## Y2ScNi (#62)
DFT (PBEsol) results
K_0: 61 GPa

## LiMn2O3 (P1)
r²SCAN+U results
ΔE_f: -2.08 eV/atom

## sulphur trioxide (SO3) (#14), (10-1)-oriented surface
r²SCAN+rVV10 results
surface formation energy: 0.14 J m-2

## LaGaTeO6 (#149)
r2SCAN meta-GGA results
ΔE_f: -2.24 eV/atom

## ScGa15As12P4 (R3m)
r²SCANh results
theoretical E_gap with SO coupling: 1.83 eV
crystallographic density D_x: 4.91 g/cm³
energy above the convex hull of competing phases: 59 meV/atom

## BaZrN2 (#129), elements: metals
DFT-LDA results
minimum swap energy ΔE_swap over pairs of unlike atoms: 2.64 eV

## CuIn3P2Te2 (#35), V_Cu^0 center
r2SCAN meta-GGA results
change in net magnetic moment per vacancy: 0.00 Bohr magnetons

## Li2Mn3Si3O10 (C2/c)
r²SCANh results
largest atom-resolved magnetic moment: 4.25 Bohr magnetons
saturation magnetization: 0.00 T
min(E_non-FM) − E_FM: -20 meV per magnetic atom